First-principles data

| crystal | system | functional | remark | result |
|---|---|---|---|---|
| m-HfO2 | N dopant on an O site, threefold-coordinated O site, charge state +4, 1 unpaired electron, N relaxed off-site into an interstitial–vacancy-like geometry, free-carrier scattering excluded, 1×10²⁰ defects/cm³ | PBEsol (partly with r2SCAN force constants) + T-matrix and Boltzmann transport | the same calculation in r2SCAN missed its lab check on dopants that give free carriers; the defect's scattering is probably a little low; leaves out scattering by the defect's spin or reorientation; the host's anharmonic force constants fit less well than usual | mean phonon-defect scattering rate (1.5 THz) 11 ns⁻¹; mean phonon-defect scattering rate (2 THz) 35 ns⁻¹; mean phonon-defect scattering rate (3 THz) 100 ns⁻¹; mean phonon-defect scattering rate (4 THz) 130 ns⁻¹; mean phonon-defect scattering rate (6 THz) 160 ns⁻¹; mean phonon-defect scattering rate (8 THz) 170 ns⁻¹ |
| sphalerite ZnSe | N dopant on a Se site, defect charge -1, concentration 1e20 cm⁻³, carrier-phonon scattering not included | HSE06 (partly with r2SCAN force constants) + T-matrix and Boltzmann transport | the same calculation in r2SCAN missed its lab check on dopants that give free carriers; the defect's scattering is probably a little low | mean phonon-defect scattering rate (0.5 THz) 0.033 ns⁻¹; mean phonon-defect scattering rate (1 THz) 0.75 ns⁻¹; mean phonon-defect scattering rate (1.5 THz) 5.4 ns⁻¹; mean phonon-defect scattering rate (2 THz) 30 ns⁻¹; mean phonon-defect scattering rate (3 THz) 100 ns⁻¹ |